[r²SCAN+rVV10] Nb₂O₅ glass, reaction Nb-O + H2 → Nb-H + H-O of one molecule with one Nb-O bond, at one 3.99 Å bond picked for a low transition state, with the attacked Nb bonded to 6 O, and the leaving O to 2 Nb at angles of 55° and 167° to the bond, at the transition state (remark: a learned potential made the glass; other bonds change too; reducing the cations instead may be far more favourable; the attacked bond doesn't fully break): QTAIM charge of the attacked Nb center = 2.78 e, Bader charge on the leaving O atom = -1.08 e, Bader charge of the molecule's attacking hydrogen = -0.39 e, Bader charge of the transferred hydrogen = 0.44 e